Computed values

Calculations on the reaction GeH2(g) + H* → GeH3* (insertion in a surface bond) at a surface Si atom on H-covered Si(110) (1.25 nm² cell) with transition-state theory on ωB97M-V//r2SCAN+rVV10 (remark: not checked against measurements) yield a log10 of the rate of crossing the barrier in s⁻¹ (from the gas at 1 Torr, per free site, 400 °C) of 4.6, a log10 of the rate of crossing the barrier in s⁻¹ (from the gas at 1 Torr, per free site, 600 °C) of 4.2, a log10 of the rate of crossing the barrier in s⁻¹ (from the gas at 1 Torr, per free site, 800 °C) of 4.0, a log10 of the rate of crossing the barrier in s⁻¹ (from the gas at 1 Torr, per free site, 1000 °C) of 3.8, a log10 of the rate constant of crossing the barrier in s⁻¹ (from the adsorbed state, 400 °C) of 10.8 and a log10 of the rate constant of crossing the barrier in s⁻¹ (from the adsorbed state, 600 °C) of 11.2.